Crystal  Symmetry  Method  Density (RPA) [g cm⁻³]
barium zincate  P3_121  derived from the RPA on the volume (on r2SCAN's orbitals)  5.78
Sr2Th4H13  Pmm2  derived from the RPA on the volume (on r2SCAN's orbitals)  7.38
U2IrZn3  P63/mmc  derived from the RPA on the volume (on r2SCAN's orbitals)  14.23